* (S2Cl2)(POCl3) (P1, #1): PBE+D3 ΔEf -0.74 eV/atom
* double perovskite Pr2CoTiO6: r2SCAN+U (remark: 4f moments left out) net magnetization 0.00 μB/atom
* Sr2PtTiO5 (Pmm2): HSE calculated energy gap 1.76 eV
* Be2PdS3 (P4_2/mmc, #131): r²SCAN net magnetization 0.00 μB/atom
* Na2MoTcO6 (P-1): r²SCAN atomic volume 11.2 Å^3/atom
* cadmium selenite (P2_13, #198): r²SCAN density 5.69 g/cm^3, decomposition energy (negative if stable) 25 meV/atom, cohesion energy 3.52 eV/atom
* FrBiF6 (Fm-3m): r²SCAN atomic volume 32.4 Å^3/atom
* LaEuO3 (P3m1, #156): r²SCAN (remark: the magnetic order is undecided) largest atomic magnetic moment 5.98 μB, magnetization 0.91 T, E(lowest non-FM order) − E(FM) 1 meV per magnetic atom